Within DD-PBE0 on HSE06 geometries, Sc on Si's site next to vanadium (V, which isn't a vacancy) on Si's site in 4H-SiC [P63mc] (4H polytype, charge -1, spin 1/2, on the quasi-cubic site of Si and the quasi-cubic site of Si, about C1 symmetry, nucleus: V with 4 C at 1.88 to 2.00 Å, part of the defect and with the most spin) (remark: transition-metal guests' couplings missed their lab check; the orbital term is left out, and may be large) is found to have an isotropic ⁵¹V hyperfine coupling a of -63.5 MHz and an axial ⁵¹V hyperfine coupling b (A∥ = a + 2b) of -88.5 MHz.